DFT results

r2SCAN+rVV10 gives a metal–ferroelectric–metal stack (P4mm BaTiO3 (001) film, CoAl (001) electrodes with Co termination, short-circuited) (16 cation planes thick, ending in TiO2 below and BaO above, CsCl-type CoAl strained to fit the film, abrupt single-domain model, at the bottom electrode) (remark: this method missed its lab check; carriers spilled into the film in r2SCAN+rVV10, so barriers and fields reflect a pinned band edge, not the interface; sensitive to spin; includes any change in the interface's bonding) a Φ_n(P away from electrode) − Φ_n(P toward electrode) of 0.54 eV, a change in electron barrier height on polarisation reversal (away from the electrode minus towards it, rescaled to a thick film) of 0.73 eV and an effective screening length of the electrodes of 0.094 Å.
r2SCAN on r2SCAN+rVV10 geometries predicts that a surface Si atom (bonded to 3 Si, and to N of the adsorbate; 0.4 Å below the adsorbate-free surface's top heavy atom; one of 2 alike) beside intact adsorbed ZrCp(NMe2)3 on pristine p(2×2)-reconstructed Si(100) with buckled dimers (coverage 0.85 × 10¹⁴ cm⁻²) (remark: partly dissociated, with a bond stretched by over 18%) has an atoms-in-molecules (AIM) charge on Si in the ground state of 0.37 e and a Bader charge on Si in the core-hole state, including the charge of the hole of -0.54 e.
r2SCAN with HSE06 band edges predicts that interstitial N in anatase TiO2 (space group I41/amd) (in the growth that favours it most, with chemical potentials relative to the elements of -1.03 eV for N) (remark: a lower state may be missing; not checked against measurements) has a formation energy at the VBM for charge state +4 of -2.66 eV, a formation energy at the VBM for charge state +3 of -1.63 eV, a formation energy at the VBM for charge state +2 of 0.54 eV, a formation energy at the VBM for charge state 0 of 5.10 eV, a formation energy at the VBM for charge state -1 of 7.11 eV and a formation energy at the VBM for charge state -3 of 14.88 eV.
r2SCAN+rVV10 gives Pca2₁ ZrO2 with 3.12% Sr on cation sites, compensated by vacancies on 1.56% of O sites ((111) thin film, in-plane biaxial strain +2%, one Zr31SrO63 quasirandom supercell, homogeneous ferroelectric switching along the polar/spacer layer-exchange path) a transition-state volume per cation of 34.70 Å3 and a computed bandgap (at the transition state) of 4.17 eV.
transition-state theory on rev-vdW-DF2//r2SCAN+rVV10 predicts that the reaction O-H* + Ru(cymene)(chd) → O-Ru(chd)(cymene·H)* (Ru(cymene)(chd) = (1,3-cyclohexadiene)(p-cymene)ruthenium) at a full inhibitor layer of (dimethylamino)trimethylsilane (bound by SiMe3(NMe2) + H* → SiC3H9* + C2H7N; 2.8 per nm²) on a-SiO2 (4.1 OH/nm²) (surface cell area 1.45 nm², p = 10 Pa) (remark: not checked against measurements; from a constrained structure, not a true saddle; includes a rearrangement of the surface; one patch of a glass that a learned potential made; the slab has a lower form; with estimated vibrations) has a log10 of the first-order rate constant for reaction of the adsorbed species, in s⁻¹, at 250 °C of -32.0.
ωB97M-V//ωB97X-D3(BJ) gives the In(O2CH)⁻ + O2CH dissociation channel of gas-phase In(O2CH)2⁻ (remark: not checked against measurements) a ΔE_diss(0 K) of 4.80 eV.
PBE0-D3(BJ)//ωB97X-D3(BJ) predicts that the gas-phase dissociative electron attachment e⁻ + ZrCp2Me → ZrCp2⁻ + CH3 (remark: not checked against measurements) has a reaction threshold energy from thermochemistry at 0 K of 2.35 eV.
r²SCAN predicts that an H atom (neighbours Zn at 1.77 Å (which has 4 O), Zn at 2.02 Å (4 O), In at 2.41 Å (5 O); nearest O at 2.36 and 2.50 Å) at interstitial H (charge 0; as H on metal; nearest metals Zn at 1.8 Å, Zn at 2.0 Å, In at 2.4 Å, Zn at 2.6 Å and In at 3.0 Å) in amorphous In-Ga-Zn oxide (In:Ga:Zn = 1:1:4) (remark: a learned potential made the glass; the structure isn't a minimum in HSE06; this form is never the stable one in HSE06) has an atomic s spin population ρ_s in the PAW sphere of 0.152 electrons.
r2SCAN+rVV10 gives the reaction Ru(tmm)(CO)3 → Ru(tmm)(CO)2* + CO (Ru(tmm)(CO)3 = tricarbonyl(trimethylenemethane)ruthenium) at a full inhibitor layer of aniline (bound by aniline + OH* → C6H6N* + H2O; 3.9 per nm²), less one molecule per cell, on a-Ta2O5 (4.7 OH/nm²) (1.27 nm² surface unit cell) (remark: one patch of a glass that a learned potential made; the slab has a lower form) a r‡(Ru–O) for the reacting atoms of 2.70 Å and a r‡(Ru–C) for the reacting atoms of 2.75 Å.
RPBE on rescaled r2SCAN geometries gives a free-standing 0.45 nm thick (110) film of Mo (space group Im-3m) (2 atomic layers) a g(E_F), electronic density of states per atom at the Fermi level of 1.01 states/(eV atom).
transition-state theory on HSE06-D3(BJ)//r2SCAN+rVV10 gives tetrakis(dimethylamido)titanium adsorbed on amorphous HfO2 with 6.7 OH per nm² (1.19 nm² cell) (remark: not checked against measurements; includes a rearrangement of the surface; one patch of a glass that a learned potential made) an Arrhenius E_des for intact molecular desorption at 250 °C of 1.57 eV, a lg(k_des/s⁻¹), molecular desorption, T = 150 °C of 3.7, a lg(k_des/s⁻¹), molecular desorption, T = 250 °C of 7.3, a lg(k_des/s⁻¹), molecular desorption, T = 350 °C of 9.7 and a lg(k_des/s⁻¹), molecular desorption, T = 450 °C of 11.5.
vdW-DF2 predicts that BH3 adsorbed on bare NiSi(010), in the setting Pnma, whose b is the shortest axis (coverage 0.89 per nm², intact) (remark: not checked against measurements; the thin slab distorts; counts from the monomer, though the vapour can be largely dimers; the surface is metastable, as it has a lower form) has an E_ad (negative values indicate attraction to the surface) of -0.80 eV.
a mean-field microkinetic model on RPBE//rev-vdW-DF2 (worse than guessing on published processes) predicts that thermal ALD of RhAl on Al/Rh-terminated RhAl(110) from Rh(acac)3, then AlH3(N(CH3)3) (doses: 10 Pa for 2 s then 100 Pa for 10 s, with 5 s purges, acac: acetylacetonate) (remark: this model missed its lab check; the model has no sink for the precursor's carbon, so any that stays limits growth; the cycles deposit an excess of the co-reactant's metal, with solid C favoured; the co-reactant alone keeps depositing its own metal) has a net areal density of Al atoms added per cycle at 100 °C of 26 atoms/nm², a net areal density of Rh atoms added per cycle at 100 °C of 0.00 atoms/nm², a net areal density of Al atoms added per cycle at 400 °C of 1.1e+07 atoms/nm² and a net areal density of Rh atoms added per cycle at 400 °C of 0.00 atoms/nm².
r²SCAN gives a substitutional fluorine impurity (F_O) in amorphous In-Ga-Zn-O of composition In:Ga:Zn = 3:1:1 (oxygen position formerly bound to one gallium (1.87 Å) and three indium atoms (2.18, 2.25, 2.30 Å)) (remark: a learned potential made the glass; not checked against measurements; one site in one model) a reaction energy for filling the oxygen vacancy with ½F2 (charge state 0 → +1, Fermi level at the CBM, negative if favorable) of -4.95 eV and a reaction energy for filling the oxygen vacancy with ½F2 (charge state +2 → +1, Fermi level at the CBM, negative if favorable) of -4.64 eV.
RPBE on r2SCAN geometries predicts that Ti_Ru in a-Ru37Ta37N26 (site-averaged) (remark: not checked against measurements; a learned potential made the glass; some hops differ from the host atom's; only 1 site gave a value; sites were chosen for an easy hop of the host's atom) has an impurity–vacancy binding energy with a neighboring V_Ru (positive values mean attraction) of 0.28 eV and a ΔE_a vs Ru self-diffusion, vacancy hop (barrier difference − binding) of -1.52 eV.
CCSD(T)//ωB97X-D3(BJ) predicts that the gas-phase ion-pair formation e⁻ + SiF(OH) → SiF⁺ + OH⁻ + e⁻ (remark: not checked against measurements) has a reaction threshold energy from thermochemistry at 0 K of 11.09 eV.
r²SCAN predicts that an O atom (bonded to 3 In; 3.44 Å from the defect) at interstitial H (charge -1; as a hydroxyl; nearest metals Ga at 2.5 Å, In at 2.6 Å, In at 2.8 Å, In at 2.8 Å and In at 3.1 Å) in reduced-density amorphous InGaZnO4 (ρ = 5.24 g cm⁻³) (remark: not checked against measurements; a learned potential made the glass; metals trap two of the electrons, and in HSE06 such forms are almost never as stable as charge +1; without the cell's charged background, about 0.2 eV higher per unit of positive charge; with the core hole its sign may differ) has an initial-state contribution to the O 1s binding energy shift from the average over O atoms in the defect-free film of 0.08 eV and an initial-state O 1s core-level shift (CLS) from the same atom's binding energy in the pristine structure of -0.15 eV.
PBEsol on HSE06 geometries predicts that an O vacancy with added 2 F (charge 0; 2.0 Å into the amorphous InGaZnO4 from the interface; nearest its centre are F at 1.0 Å, F at 1.6 Å and In at 1.9 Å) in a stack of bilayer model 2 of a-SiO2 on top of a-InGaZnO4 (remark: atoms' shifts narrowly missed their lab check; one small model of the interface) has an initial-state shift in the 2p binding energy of one zinc atom caused by the defect centered 4.6 Å away of 0.07 eV.
transition-state theory on optB88-vdW//r2SCAN+rVV10 gives the reaction [C2H6N]* + HfCl4 → Cl* + [C2H6N]HfCl3 at a full inhibitor layer of bis(dimethylamino)dimethylsilane (bound by SiMe2(NMe2)2 → SiC4H12N* + C2H6N*; 1.3 per nm²) on clean tungsten (110) surface (surface cell area 1.48 nm², p = 10 Pa) (remark: not checked against measurements; with estimated vibrations) an Arrhenius activation energy of the reaction from the adsorbed state at 250 °C of 0.64 eV, a log10 of the first-order rate constant for reaction of the adsorbed species, in s⁻¹, at 250 °C of 5.6, a log10 of the reverse rate constant in s⁻¹ at 250 °C of 5.9, a log10 of the desorption rate constant of the gaseous product in s⁻¹ at 250 °C of 12.6 and a log10 of the reaction probability at 250 °C of -6.9.
r2SCAN + T-matrix and Boltzmann transport predicts that substitutional vanadium in diamond-cubic germanium (charge state -1, 2 unpaired electrons, free-carrier scattering neglected, defect concentration 1 × 10²⁰ cm⁻³) (remark: this method missed its lab check on dopants that give free carriers; leaves out scattering by the defect's spin or reorientation) has a mean phonon relaxation rate due to defect scattering at 0.5 THz of 0.063 ns⁻¹, a mean phonon relaxation rate due to defect scattering at 1 THz of 1.2 ns⁻¹, a mean phonon relaxation rate due to defect scattering at 1.5 THz of 11 ns⁻¹, a mean phonon relaxation rate due to defect scattering at 2 THz of 90 ns⁻¹, a mean phonon relaxation rate due to defect scattering at 3 THz of 53 ns⁻¹ and a mean phonon relaxation rate due to defect scattering at 4 THz of 9.0 ns⁻¹.
r²SCAN predicts that an O atom (bonded to 2 Ga and 1 Zn; 3.03 Å from the defect) at interstitial H (charge -1; as H on metal; nearest metals Zn at 1.7 Å, Zn at 1.8 Å, Zn at 1.9 Å, Ga at 3.1 Å and Ga at 3.5 Å) in Ga-Zn-O in the amorphous phase (Ga:Zn at. ratio 2:1) (remark: not checked against measurements; a learned potential made the glass; usually not the lowest form at this charge; includes a lasting rearrangement of the glass; without the cell's charged background, about 0.2 eV higher per unit of positive charge; with the core hole its sign may differ) has an initial-state contribution to the O 1s binding energy shift from the average over O atoms in the defect-free film of 0.23 eV and an initial-state O 1s core-level shift (CLS) from the same atom's binding energy in the pristine structure of 0.04 eV.
ωB97M-V//ωB97X-D3(BJ) gives the gas-phase dissociative ionization e⁻ + SnH2(C2H4) → SnH(C2H4)⁺ + H + 2 e⁻ (remark: not checked against measurements) a reaction threshold energy from thermochemistry at 0 K of 9.17 eV.
HSE06 gives N on O's site in amorphous In-Ga-Zn oxide (In:Ga:Zn = 1:2:1) (at an O site originally bonded to Ga at 1.82 Å, Ga at 1.90 Å, In at 2.20 Å) (remark: a learned potential made the glass; not checked against measurements, and a related check on crystals missed; a single hole may be bound too weakly; one site in one model) a donor ionization energy (1+/0) of 0.97 eV, an E_CBM - E(0/1-) of 1.07 eV, an E(1+/0) - E_VBM of 1.78 eV and an acceptor ionization energy (0/1-) of 1.68 eV.
r²SCAN gives an O atom (bonded to 2 In and 2 Zn at 2.05 to 2.13 Å) in In-Zn-O in the amorphous phase (In:Zn at. ratio 2:1) (defect-free, melt-quenched sample 1) (remark: such values missed their lab check; a learned potential made the glass; the sign means little, as η is near 1) a ¹⁷O QCC (C_Q) of 2.72 MHz and an electric-field-gradient (EFG) asymmetry η of 0.90.